Calculated properties

hydroxylated m-ZrO₂(001) (7.5 bridging OH nm⁻²), recoil ejection of OH from the surface, kick along the outward normal to the group OH as a whole, which has 2 O-Zr bonds to the surface and whose O lies 0.48 Å below the highest atom, 1.07 nm² cell at 0 K, one trajectory after a recoil of 7.275 eV / r²SCAN molecular dynamics / magnetisation integrated within the OH group's atomic spheres at t = 62.1 fs: 0.34 μ_B
rearranged form of amorphous HfO2 with F, then modified (added HF: 3.3 per nm²), recoil ejection of OH from the surface, kick along the outward normal to the group OH as a whole, which has 3 O-Hf bonds to the surface and whose O lies 3.07 Å below the highest atom, 1.19 nm² cell at 0 K, one trajectory after a recoil of 8.114 eV / r²SCAN molecular dynamics (remark: a learned potential made the glass) / magnetisation integrated within the OH group's atomic spheres at t = 5.74 fs: 0.00 μ_B / magnetisation integrated within the OH group's atomic spheres at t = 12.19 fs: 0.00 μ_B / magnetisation integrated within the OH group's atomic spheres at t = 18.68 fs: 0.00 μ_B / magnetisation integrated within the OH group's atomic spheres at t = 29.12 fs: 0.00 μ_B / magnetisation integrated within the OH group's atomic spheres at t = 42.58 fs: 0.51 μ_B / magnetisation integrated within the OH group's atomic spheres at t = 58.92 fs: 0.60 μ_B